Computed values

transition-state theory on HSE06-D3(BJ)//r2SCAN+rVV10 (no better than guessing on published processes) predicts that the initial uptake of tetrakis(dimethylamido)hafnium after the inhibitor (dimethylamino)trimethylsilane (100 Pa; a layer with a one-molecule gap in each cell wherever it stays) on Si0.5Ge0.5(100)-(2×1), with one H on each dimer atom versus amorphous HfO2 with 6.7 OH per nm² (at 10 Pa precursor) (remark: r2SCAN+rVV10 missed its lab check on sticking probabilities; first steps on ideal surfaces, not a film's selectivity; one patch of a glass that a learned potential made; this approach missed its lab check on selectivity; uptake on H-terminated SiGe may be too low; uptake on HfO2 is rough) has a log10 of the uptake rate on H-terminated SiGe over that on HfO2 (150 °C) of -1.6 and a log10 of the uptake rate on H-terminated SiGe over that on HfO2 (250 °C) of -2.5.